Calculated properties

reaction Mo(PhEt)2* → Mo(PhEt)* + PhEt* on Mo(110) precovered with 4.6 H per nm², 1.75 nm² cell, PhEt: ethylbenzene by optB88-vdW//rev-vdW-DF2 (remark: the same calculation in rev-vdW-DF2 missed its lab check on clean surfaces' barriers; the path may rise further; only an estimate, as no saddle converged) → activation barrier from the adsorbed reactant 1.26 eV
the reaction cyclo[C(CHCH3)CH(O)CHCHCH]* → cyclo[C(CHCH2)CH(O)CHCHCH]* + H* on Rh(100) by RPBE//rev-vdW-DF2 → activation barrier from the adsorbed reactant 0.61 eV